Computed values

Compound  Space group  Case  Functional  Remark  Result
(V_N + 2F) defect near the interface of Si₃N₄ on the polar surfaces of Al₀.₂₅Ga₀.₇₅N  -  a-Si₃N₄, 1.2 Å from interface 1 on metal-polar Al₀.₂₅Ga₀.₇₅N(0001)  DFT-r2SCAN  one site in one model; not checked against measurements  total binding energy with respect to 2 isolated F atoms (positive = stable), with the charge state held at +1 10.43 eV; Eb relative to 2 isolated F atoms (Eb > 0 if bound), EF at the valence band maximum of Al₀.₂₅Ga₀.₇₅N 9.59 eV; Eb relative to 2 isolated F atoms (Eb > 0 if bound), EF at midgap of Al₀.₂₅Ga₀.₇₅N 10.43 eV; binding energy vs. 2 free F atoms (bound if > 0), Fermi energy at the conduction-band minimum of Al₀.₂₅Ga₀.₇₅N 9.52 eV
*HCOOH → *COOH + *H on CO*-precovered Mo(110), 7.1 CO* nm⁻²  -  surface cell area 1.12 nm²  rev-vdW-DF2  this method missed its lab check on clean surfaces' barriers; the barrier may be too high, as the path starts above the reactants' lowest state; any barrier to entering the layer is left out  Ea,app (from the gas-phase reactant) -1.00 eV
monoclinic zirconium dioxide  -  Ir-for-Zr substitution, charge +2, spin 3/2, about C1 symmetry, nucleus: Zr with 7 O at 2.04 to 2.25 Å, 3.23 Å from the atom with the most spin  PBEsol on HSE06 geometries  hardly checked against measurements for such a metal; the isotropic part is numerically unsure by about 3 MHz; the isotropic part lacks core polarization  ⁹¹Zr isotropic hyperfine coupling constant -6.18 MHz
amorphous InGaO_x (In/Ga = 1/5)  -  O atom (bonded to 1 In and 2 Ga; 2.38 Å from the defect) at interstitial H (charge -1; as H on metal; nearest metals Ga at 1.5 Å, In at 2.5 Å, Ga at 2.8 Å, Ga at 2.9 Å and Ga at 3.2 Å)  LAK on r²SCAN geometries  such values missed their lab check; a learned potential made the glass; usually not the lowest form at this charge  ¹⁷O C_Q -4.80 MHz
subsurface interstitial C under the Al/Ru-terminated RuAl(110) surface  -  1.3 C atoms/nm², most stable site 2.15 to 4.3 Å deep  rev-vdW-DF2  -  greatest distance moved by a host atom 0.55 Å; elastic strain energy stored in the host lattice 1.26 eV
Mn_ad on free-standing ML 2H-WS₂  -  -  DFT-HSE06  such sites, shapes and spins missed their lab check  total spin moment, charge state +2 5 Bohr magnetons; dNN(Mn–S), q = +2 2.40 Å; height of manganese above the surface atomic plane of the 2D layer (charge state +2) 1.50 Å; Bader net charge on manganese in charge state +2 1.29 e; total spin moment, charge state +1 6 Bohr magnetons; dNN(Mn–S), q = +1 2.64 Å
amorphous InGaO_x (In/Ga = 2/1)  -  O atom (bonded to 1 In and 2 Ga; 2.74 Å from the defect) at interstitial H (charge -1; as H on metal; nearest metals Ga at 1.8 Å, In at 1.9 Å, Ga at 2.5 Å, Ga at 2.9 Å and Ga at 3.1 Å)  DFT-r2SCAN  not checked against measurements; a learned potential made the glass; usually not the lowest form at this charge; without the cell's charged background, about 0.2 eV higher per unit of positive charge; with the core hole its sign may differ  O 1s binding energy shift in the initial-state approximation, relative to the O mean in the pristine film -0.01 eV; ΔEB(O 1s, initial state) with respect to the same site in the defect-free cell -0.08 eV
TS2 for NH₃-assisted Si–N hydrolysis of Si(NHSiH₃)F₂-NHSiH₃ (Si3N4 cluster model) in water  -  3 further explicit waters, etchant at 1 mol/L, associative path; at this point: H transfer  B3LYP-D4/C-PCM  -  internuclear distance of the scissile Si–N bond to the leaving group 1.813 Å; imaginary frequency (absolute value) 975 cm⁻¹
W in place of Ti at the coincidence-lattice heterointerface of C54 TiSi₂(001) and Ta-terminated WC-type TaN(0001)  -  one solute atom per 1.38 nm², matched at 7:19 surface cells, rotated by 4.2°, TaN strained by -1.2% and -1.8%, with a the shortest axis and c the longest  DFT-r2SCAN  not checked against measurements; an idealized interface, with no sites tried inside the TaN; the host has moments that may be an artifact  E_seg,min (from a substitutional site in bulk TiSi₂, negative if bound) -0.09 eV
Pb-doped 4H-SiC (P6₃mc, 1.3×10²¹ cm⁻³, 2.78% of C sites substituted)  -  uncharged dopants in a regular array, each on a hexagonal site next to 4 silicon atoms, r2SCAN lattice as before doping, 3m symmetry at the dopant, SOC ignored  HSE06 on r²SCAN geometries  not checked against measurements; another form is close in energy, and other methods may prefer it  number of itinerant carriers in the host bands per dopant 0.00
amorphous InGaO_x (In/Ga = 1/2)  -  Ga atom (bonded to 4 O; 3.12 Å from the defect) at an O vacancy holding one H (charge -1; as H on metal; the missing O was bonded to 2 In and 1 Ga; nearest metals In at 1.6 Å, Ga at 1.8 Å, In at 2.5 Å, Ga at 3.1 Å and Ga at 3.3 Å)  DFT-r2SCAN  such values missed their lab check; a learned potential made the glass; metals trap two of the electrons, and in HSE06 such forms are almost never as stable as charge +1  ⁷¹Ga QCC (C_Q) 22.4 MHz; electric field gradient asymmetry parameter 0.34
OH-terminated α-cristobalite SiO₂(101) bearing 4.9 single Si–OH groups per square nanometer  -  C atom (in a molecule with no bond to the surface; bonded to H, 2 C and Mo; one of 12 alike) of intact adsorbed Mo(C6H6)2, surface coverage 0.61 nm⁻²  r²SCAN ΔSCF on r²SCAN+rVV10 geometries  its lab check passed, but had no case like this  C 1s BE (vs. E_vac of the adsorbate-free surface, one-point calibration to experiment) 290.04 eV
niobium monocarbide  Fm-3m, No. 225  Ir interstitial  PBEsol on r²SCAN geometries  not checked against measurements; the ideal crystal is unstable in this method; it pushes an atom of C off its site  E_sol(Ir) vs. bulk Ir 7.88 eV
Ga-site-doped GaN (P63mc, [Ti]/([Ti]+[Ga]) = 2.78%, N_Ti = 1.2×10²¹ cm⁻³)  -  supercell with periodic neutral dopants, lattice constants from r2SCAN for the undoped host, m site, no spin-orbit  HSE06 on r²SCAN geometries  not checked against measurements  calculated bandgap of the undoped material 3.199 eV
a-InGaZnO (In:Ga:Zn = 2:3:1)  -  Zn atom (neighbours O at 1.93, 1.98 and 2.04 Å; H at 1.70 Å; nearest metal In at 2.88 Å; 1.7 Å from the defect) at an O vacancy holding one H (charge -1; as H on metal; the missing O was bonded to 2 In, 1 Ga and 1 Zn; nearest metals In at 1.7 Å, Zn at 2.2 Å, Ga at 2.3 Å, In at 3.1 Å and Ga at 3.4 Å)  HSE06 ΔSCF on r²SCAN geometries  not checked against measurements; a learned potential made the glass; it may ionize in a larger cell; metals trap two of the electrons, and in HSE06 such forms are almost never as stable as charge +1; without the cell's charged background, about 0.2 eV higher per unit of positive charge  ΔEB(Zn 2p) with respect to the pristine-film Zn average -0.28 eV
vacant O site near the boundary between HfO₂/SiO₂ and a Si₀.₇₅Ge₀.₂₅(001) layer constrained to the in-plane Si lattice constant  -  in amorphous SiO₂, 2.5 Å from interface 1, where the upper (001) face of Si₀.₇₅Ge₀.₂₅ meets SiO₂, with 2 bonds to Si  HISS  one site in one model; shallow levels aren't counted  defect charge q stable over the whole Si₀.₇₅Ge₀.₂₅ bandgap 0.00 e
(V_N + 2H) defect near the interface of Si₃N₄ on the polar surfaces of GaN  -  Ga-face (0001) GaN/a-Si₃N₄ interface 1, 1.5 Å into the Si₃N₄  DFT-HSE06  one site in one model; the defect moves or rebonds away from this site; the passivant doesn't stay bonded at the defect; not checked against measurements  Eb relative to 2 isolated H atoms (Eb > 0 if bound), EF at the valence band maximum of GaN 7.91 eV
thermal ALD of Ni2Si on Ni-terminated δ-Ni2Si(100) (axes b < a < c) from Ni(CH2CHCH2)Cp, then Si3H8  -  doses: 10 Pa for 2 s then 100 Pa for 10 s, with 5 s purges  a mean-field microkinetic model on RPBE//rev-vdW-DF2 (worse than guessing on published processes)  this model missed its lab check; growth from the precursor alone may be false; the precursor already loosens a ligand as it lands; the model has no sink for the precursor's carbon, so any that stays limits growth; saturation is unsure, as dense layers rebuild the surface; no growth of Ni2Si, with solid C favoured; that may be false, as this functional puts deposition too far uphill  net Ni deposition per ALD cycle at 100 °C 0.011 atoms/nm²; net Si deposition per ALD cycle at 100 °C 0.022 atoms/nm²
cubic yttria  Ia-3, No. 206  H–H defect pair (Hᵢ–Hᵢ), charge -1, spin 1/2, about C3 symmetry, nucleus: Y with 6 O at 2.27 to 2.31 Å, 4.36 Å from the atom with the most spin, mean of 3 alike  PBEsol on HSE06 geometries  this charge is never the stable one; the isotropic part lacks core polarization  ⁸⁹Y Fermi contact coupling a_iso -3.92 MHz; A_dip(⁸⁹Y) (A∥ = A_iso + 2A_dip) -0.55 MHz
beta-Ga2O3  C2/m  Hf on Ga's site next to a vacancy of Ga, on the Ga site with 4 O neighbours at a mean 1.84 Å and the Ga site with 4 O neighbours at a mean 1.84 Å, net spin 2 μB at charge 0 and 1 μB at charge -1  DD-r²SCAN + one-dimensional multiphonon theory with HSE06 coupling  it has rearranged away from the named sites; one charge is never the lowest (negative U); from an extrapolated curve; such values missed their lab check badly, and real capture can be far faster  σn (direct multiphonon, 300 K, q = 0) 4.8e-20 cm²
a-InGaZnO (In:Ga:Zn = 1:4:1)  -  O atom (bonded to 2 In, 1 Ga and 1 Zn; 2.83 Å from the defect) at interstitial H (charge +1; as a hydroxyl; nearest metals Zn at 2.5 Å, Ga at 2.6 Å, In at 2.6 Å, Ga at 2.8 Å and Ga at 2.8 Å)  LAK on r²SCAN geometries  such values missed their lab check; a learned potential made the glass; includes a lasting rearrangement of the glass  ¹⁷O C_Q -2.94 MHz
AlMo₃  Pm-3n, No. 223  C at a vacancy trap on the Mo sublattice, 4 Mo and 2 Al around the carbon atom  DFT-r2SCAN  -  energy quantum of the softest of the three localised carbon vibrations with the host held fixed 28 meV; second-lowest of the three local vibrational mode energies of C (host atoms fixed) 44 meV; highest of the three localised-mode energies of carbon (frozen host) 62 meV
clean anatase-TiO₂(101) slab  -  Cl atom (bonded to Ta; 4.2 Å above the adsorbate-free surface's top heavy atom) of intact adsorbed TaCl5, surface coverage 0.86 nm⁻²  HSE06 ΔSCF on r²SCAN+rVV10 geometries  its lab check passed, but had no case like this  Cl 2p3/2 BE (vs. E_vac of the adsorbate-free surface, one-point calibration to experiment) 203.92 eV
gas-phase dissociative ionization e⁻ + RuH(hfac)(CO)2 → Ru(hfac)(CO)2 + H⁺ + 2 e⁻  -  hfac: hexafluoroacetylacetonato  PBE0-D3(BJ)//ωB97X-D3(BJ)  not checked against measurements  minimum energy thermochemically required for the reaction at 0 K 16.36 eV
Si₀.₅Ge₀.₅(100)(2×1) with two Cl per dimer (one on each atom)  -  etch step (*Ge)(*Si)GeCl2 + H(g) → (*Ge)GeHCl2 + *Si• (H• breaking the Ge-Si back bond, from the Ge side; once the site has reacted with 1 Cl2), at a site with one Ge that starts bonded to Cl at 2.18, Cl at 2.27, Si at 2.44 and Ge at 2.52 Å, whose 2.44 Å bond breaks, 1.22 nm² cell  HSE06-D3(BJ)//r²SCAN+rVV10 with a ωB97M-V cluster correction  r2SCAN+rVV10 missed its lab check on barriers; a lower path may exist; for an etchant aimed at that atom, though a free one may go elsewhere; includes the strain of a crowded layer; one random arrangement of the alloy; semilocal DFT tends to lower or remove radicals' barriers  E(TS) − E(adsorbed reactants) 0.17 eV; transition-state energy relative to the separated reactants 0.19 eV; ΔE‡_rev 1.59 eV; largest energy rise from any state to a later one on the reaction profile (overall barrier) 0.19 eV
alpha-aluminum oxide  -  Mg–Y defect pair (Mg_Al–Y_Al), charge 0, spin 1/2, about C1 symmetry, nucleus: Al with 6 O at 1.80 to 1.99 Å, 1.97 Å from the atom with the most spin  DD-PBE0 on HSE06 geometries  the isotropic part lacks core polarization  ²⁷Al isotropic hyperfine coupling constant -16.6 MHz; ²⁷Al anisotropic hyperfine constant b (A∥ = a + 2b) -0.51 MHz
B1 magnesium oxide  -  B–Sc defect pair (B_Mg–Sc_Mg), charge +1, Cs symmetry, local vibrational mode: the 3rd highest of 3  RPBE at r²SCAN's lattice  its lab check passed, but had no case like this  wave number within the harmonic approximation 763 cm⁻¹
amorphous In-Ga-Zn oxide (In:Ga:Zn = 2:1:1)  -  O atom (neighbours In at 2.04 Å (which has 4 O), In at 2.16 Å (5 O), In at 2.17 Å (6 O)), defect-free, quenched sample 7, 1 eV broadening, energy scale calibrated to ZnO's measured peak  r²SCAN with a full core hole  not checked against measurements; a learned potential made the glass  oxygen K-edge photoabsorption cross section at peak 1 of 4 0.82 Mb; peak absorption cross section at the oxygen K edge (2nd peak out of 4) 0.76 Mb; O K-edge absorption cross section at the 3rd of 4 peaks 0.51 Mb; oxygen K-edge X-ray absorption cross section at peak 4 of 4 0.45 Mb
tungsten disilicide  I4/mmm, No. 139  Clᵢ migration, Cl adjacent to 4 Si and 1 W at the highest saddle of the three-dimensional diffusion path, with host Si shifted out of lattice positions  DFT-r2SCAN  rough, from a coarse k-mesh  relaxation volume 27.0 Å^3
a-InGaZnO (In:Ga:Zn = 3:2:1)  -  O atom (neighbours Ga at 1.84 Å (which has 4 O), In at 2.12 Å (5 O), In at 2.21 Å (6 O); 2.47 Å from the defect) at an O vacancy (charge 0; the missing O was bonded to 2 In and 2 Ga; nearest metals Ga at 1.7 Å, Ga at 1.8 Å, In at 2.0 Å, In at 2.4 Å and In at 3.5 Å)  LAK with a full core hole on r²SCAN geometries  such values missed their lab check; a learned potential made the glass; includes a lasting rearrangement of the glass  O K-edge XANES onset shift (same atom, with defect minus without) -0.28 eV; shift in the center of gravity of the O K-edge absorption relative to the same atom without the defect -0.32 eV
dissociation of adsorbed SiCl₄ into adsorbed SiCl₃ and Cl on F-covered, Si-terminated tetragonal MoSi₂(112) (14.5 F nm⁻²)  -  surface cell area 1.24 nm²  harmonic transition-state theory on optB88-vdW//rev-vdW-DF2  the same calculation in rev-vdW-DF2 missed its lab check on clean surfaces' barriers; the surface itself rearranges; the layer has a lower arrangement that the search missed; the saddle has no imaginary mode on a rigid slab; may include a further rebuilding of the surface; the saddle is mainly another motion than the bond's breaking; may be too fast, as any rise to the separated fragments isn't counted  log10 of the forward rate constant in s⁻¹ at 200 °C -20.6; log10 of the forward rate constant in s⁻¹ at 300 °C -15.0; log10 of the forward rate constant in s⁻¹ at 400 °C -11.1
ordered Ga₀.₅Al₀.₅Sb  P-4m2, No. 115  Ta interstitial, atomically ordered alloy  r²SCAN+rVV10 with HSE06 band edges  a lower state may be missing; spin-orbit coupling matters here, and is left out; less sure for a partly filled d or f shell  double donor level (2+/+) above Ev 0.48 eV; double donor level (2+/+) below Ec 0.61 eV; donor level (+/0) above Ev 0.80 eV; donor ionization energy (+/0) 0.29 eV